{"formula": "monoclinic ZrO2", "case": "sulfur substitutional on oxygen, charge +1, spin 1/2, on the O site with 3 Zr at a mean 2.09 Å, about C1 symmetry, nucleus: O with 4 Zr at 2.14 to 2.33 Å, 2.95 Å from the atom with the most spin", "xc": "PBEsol on HSE06 geometries", "remark": "this charge is never the stable one", "isotropic ¹⁷O HFCC [MHz]": -5.62, "¹⁷O dipolar hyperfine coupling T (A∥ = a_iso + 2T) [MHz]": -2.50, "quadrupolar coupling constant χ of oxygen-17 [MHz]": -0.75, "integrated spin magnetization in the atom's Voronoi volume [electrons]": 0.016}
{"formula": "β-Ga2O3", "sg": "C2/m", "case": "vanadium (V, which isn't a vacancy) on Ga's site, charge +1, spin 1/2, on the Ga site with 6 O at a mean 2.00 Å, about Cs symmetry, nucleus: O with 2 Ga at 1.87 to 2.01 Å and 1 V at 1.88 Å, 1.88 Å from the atom with the most spin, mean of 2 alike", "xc": "r²SCAN on HSE06 geometries", "remark": "in a test radical the isotropic part was over 25% off the all-electron value", "isotropic ¹⁷O HFCC [MHz]": 3.03, "¹⁷O dipolar hyperfine coupling T (A∥ = a_iso + 2T) [MHz]": -5.01}
{"formula": "baddeleyite-type HfO2", "case": "niobium substitutional on hafnium next to an aluminum substitutional on hafnium, charge -1, spin 1/2, about C1 symmetry, nucleus: O with 1 Al at 2.10 Å, 2 Hf at 2.15 to 2.35 Å and 1 Nb at 2.24 Å, 2.24 Å from the atom with the most spin", "xc": "r²SCAN on HSE06 geometries", "remark": "in a test radical the isotropic part was over 25% off the all-electron value", "isotropic ¹⁷O HFCC [MHz]": -2.82, "¹⁷O dipolar hyperfine coupling T (A∥ = a_iso + 2T) [MHz]": -3.01}
{"formula": "alpha-Al2O3", "sg": "R-3c", "case": "Pd on Al's site, charge -2, spin 1/2, about C1 symmetry, nucleus: O with 3 Al at 1.78 to 1.88 Å and 1 Pd at 2.41 Å, 2.41 Å from the atom with the most spin", "xc": "PBEsol on HSE06 geometries", "isotropic ¹⁷O HFCC [MHz]": -12.5, "¹⁷O dipolar hyperfine coupling T (A∥ = a_iso + 2T) [MHz]": -4.49, "quadrupolar coupling constant χ of oxygen-17 [MHz]": 2.71, "integrated spin magnetization in the atom's Voronoi volume [electrons]": 0.025}
{"formula": "low quartz (SiO2)", "case": "sulfur substitutional on oxygen next to a boron substitutional on silicon, charge 0, spin 1/2, about C1 symmetry, nucleus: O with 2 Si at 1.61 Å, 3.02 Å from the atom with the most spin", "xc": "HSE06", "isotropic ¹⁷O HFCC [MHz]": -7.56, "¹⁷O dipolar hyperfine coupling T (A∥ = a_iso + 2T) [MHz]": -2.22, "quadrupolar coupling constant χ of oxygen-17 [MHz]": -5.37, "asymmetry parameter η": 0.17, "integrated spin magnetization in the atom's Voronoi volume [electrons]": 0.016, "spin-up minus spin-down s occupation in the atom's PAW sphere [electrons]": 0.001}
{"formula": "ordered Hf0.5Zr0.5O2", "sg": "Pc, #7", "case": "yttrium substitutional on hafnium next to a fluorine substitutional on oxygen, polar orthorhombic phase, Hf and Zr in alternate (001) planes, charge +1, spin 1/2, on the O site with 2 Hf and 1 Zr at a mean 2.11 Å, about C1 symmetry, nucleus: O with 2 Zr at 2.05 to 2.35 Å, 1 Hf at 2.14 Å and 1 O at 2.35 Å, 2.35 Å from the atom with the most spin", "xc": "HSE06", "remark": "a lower, rearranged state exists", "isotropic ¹⁷O HFCC [MHz]": -39.9, "¹⁷O dipolar hyperfine coupling T (A∥ = a_iso + 2T) [MHz]": -51.0, "quadrupolar coupling constant χ of oxygen-17 [MHz]": -5.14, "asymmetry parameter η": 0.40, "integrated spin magnetization in the atom's Voronoi volume [electrons]": 0.312, "spin-up minus spin-down s occupation in the atom's PAW sphere [electrons]": 0.007}
{"formula": "quartz-type GeO2", "case": "germanium vacancy defect next to a hafnium substitutional on germanium, charge -1, spin 1/2, about C1 symmetry, nucleus: O with 1 Ge at 1.70 Å and 1 Hf at 2.10 Å, part of the defect, 2.51 Å from the atom with the most spin", "xc": "DD-PBE0 on HSE06 geometries", "isotropic ¹⁷O HFCC [MHz]": -8.66, "¹⁷O dipolar hyperfine coupling T (A∥ = a_iso + 2T) [MHz]": -3.83, "quadrupolar coupling constant χ of oxygen-17 [MHz]": -6.96, "integrated spin magnetization in the atom's Voronoi volume [electrons]": 0.021}
{"formula": "rock-salt MgO", "case": "sodium substitutional on magnesium next to a boron substitutional on magnesium, charge -1, spin 1/2, about Cs symmetry, nucleus: O with 1 B at 1.57 Å and 5 Mg at 2.08 to 2.32 Å, 1.57 Å from the atom with the most spin", "xc": "DD-PBE0 on HSE06 geometries", "isotropic ¹⁷O HFCC [MHz]": -64.6, "¹⁷O dipolar hyperfine coupling T (A∥ = a_iso + 2T) [MHz]": -5.87, "quadrupolar coupling constant χ of oxygen-17 [MHz]": -4.21, "integrated spin magnetization in the atom's Voronoi volume [electrons]": 0.043}
{"formula": "zircon-type HfSiO4", "case": "nitrogen substitutional on oxygen next to a boron substitutional on silicon, charge -1, spin 1/2, about Cs symmetry, nucleus: O with 1 Si at 1.62 Å and 2 Hf at 2.11 to 2.25 Å, 2.86 Å from the atom with the most spin, mean of 2 alike", "xc": "PBEsol on HSE06 geometries", "isotropic ¹⁷O HFCC [MHz]": -1.90, "¹⁷O dipolar hyperfine coupling T (A∥ = a_iso + 2T) [MHz]": -1.85, "integrated spin magnetization in the atom's Voronoi volume [electrons]": 0.010}